Calculated properties

Calculations on Pt<sub>3</sub>Ce<sub>3</sub>Sb<sub>4</sub> in I-43d, #220 with r2SCAN, harmonic yield a mean force constant of Sb (r2SCAN) of 119 N/m.